Compound  System  Theory  Remark  E_th (thermochemical, 0 K) [eV]
gas-phase dissociative ionization e⁻ + OSiMe3 → SiMe3⁺ + O + 2 e⁻  parent molecule: trimethylsiloxyl radical  B2GP-PLYP-D3(BJ)//ωB97X-D3(BJ)  not checked against measurements  11.02